First-principles data

With PBEsol, we obtain for a neutral lutetium-site vacancy (4-fold site) in Lu₅Ga₃O (#69) (cell size N_atoms = 36) a density of states within about 0.4 eV of the Fermi energy of 0.571 states/eV per atom.

With vdW-DF3-opt1, we obtain for SrLa2InN (P2/m) a density of states within about 0.4 eV of the Fermi energy of 0.631 states/eV per atom.

With HISS, we obtain for a magnesium-for-copper substitution in L12 AuCu₃ (#221) (8.33% Mg doping) a density of states within about 0.4 eV of the Fermi energy of 0.214 states/eV per atom.

Calculations on Ca₂BN (#12) with AM05 yield a density of states within about 0.4 eV of the Fermi energy of 0.339 states/eV per atom.